DFT results

antiperovskite Fe2Ni2N (space group P4/mmm) | PBEsol | net magnetic moment μ: 1.25 Bohr magnetons per atom
tetragonal Cs1 Mn1 P1 (space group P4/nmm), ↑↓↑↓ spin stacking of (110) planes | LDA | net magnetic moment μ: 0.00 Bohr magnetons per atom
TiNbO4 (space group I-4m2), +2.25% shear strain between [100] and [001] | PBEsol | net magnetic moment μ: 0.09 Bohr magnetons per atom
hexagonal Co6 Nb1 Ti1 (space group P-6m2) | PBEsol | net magnetic moment μ: 0.00 Bohr magnetons per atom
tetragonal Au1 Ni2 (space group I4/mmm), magnetic ordering: ferromagnetic | PBEsol | net magnetic moment μ: 0.32 Bohr magnetons per atom
HfZrCrN3 (space group P3m1), on the lattice of HfZrTiN3 | LDA | net magnetic moment μ: 0.37 Bohr magnetons per atom
BaCoSO (space group Cmcm), +2% biaxial strain in the (100) plane, other dimensions held | PBEsol+U | net magnetic moment μ: 0.75 Bohr magnetons per atom
α-Sr2VO4 (space group I4/mmm) | PBEsol | net magnetic moment μ: 0.12 Bohr magnetons per atom
Cs2V6O13 (space group C2/m) | PBE+U | net magnetic moment μ: 0.00 Bohr magnetons per atom
cubic K2ReCl6 | PBE (remark: not the ground state) | net magnetic moment μ: 0.33 Bohr magnetons per atom
hexagonal Br1 P1 Ru1 (space group P-6m2), at 1.5 gigapascals | HSE03 | net magnetic moment μ: 0.57 Bohr magnetons per atom
VSnS3Se (space group P3m1), -1.2% uniaxial strain along [1-100] | PBE+D3(BJ) | net magnetic moment μ: 0.18 Bohr magnetons per atom